SiP₂O₇ (silicon pyrophosphate) (space group P2₁/c), In replacing Si (In_Si), 1/4 substitution; HSE; calculated largest gap near E_F 6.457 eV; net spin magnetic moment per cell 1 Bohr magnetons; maximum local spin moment 0.146 Bohr magnetons
Ge4Si (space group I41/amd), neutral Si vacancy, 50-atom cell; r²SCAN; mean radial shift ⟨Δr⟩ of the defect's first neighbours (negative if inward) -0.194 Å; maximum change in position of a host atom 0.207 Å
ZrTiI4, Ta substituting for Zr in a sheet, 1 in 6; GGA-PBEsol; calculated HOMO-LUMO gap 0.000 eV
RbH₃O₂ (space group Cmc2₁), Cs replacing Rb (Cs_Rb), 1/6 substitution; r²SCAN; substitutional energy 0.07 eV